crystal  space group  case  measured  functional  remark  net magnetization [μB/atom]
Co  Fm-3m  -  saturation moment per atom 1.75 μB (fcc, 0 K)  WC  -  1.64
NiAs-type chromium(II) telluride  No. 194  (11-20) facet, 4.0 Å thick layer  -  PBE  -  2.00
Mn2ZnSe4  No. 227  -  -  vdW-DF  -  1.12
Al2NiTi  No. 139  (100) facet, 6.5 Å thick layer  -  PBE  doubtful  0.20
CrCsS2  No. 166  (11-20) facet, 7.3 Å thick layer  -  PBE  -  0.75
CdCl2-type nickel dichloride  No. 166  2D sheet, 3-layer stack  -  LDA+U  -  0.67
VO2 (vanadium(IV) oxide)  -  (100)-oriented film, ~11 Å thick, outermost O replaced by S  -  LDA  -  0.23
NiFe3O4  No. 221  -  -  revTPSS  -  1.75
NiPd  -  (110) film, about 8 Å thick ({100} on the underlying cubic axes)  -  optB88-vdW  -  0.53
PdHg  -  (110) film, about 11 Å thick, with Fe for the outermost Hg  -  LDA  -  0.72
ramsdellite manganese(IV) oxide  -  (001) facet, 7.0 Å thick layer  -  PBEsol  not the ground state  1.00
α′-FeCo  -  (110) facet, 7.9 Å thick layer  -  vdW-DF  -  2.27